Computed values

* tetragonal Ni$_{15}$Sb$_{4}$Y in #83, (131) slab: RPBE (remark: on (131), nearest to Ni) RPBE activation energy for CO$_{2}$* dissociation 0.40 eV, E$_{TS}$ for CO$_{2}$ dissociation in RPBE -0.09 eV, RPBE dissociative adsorption energy of CO$_{2}$ (adjacent fragments) -1.04 eV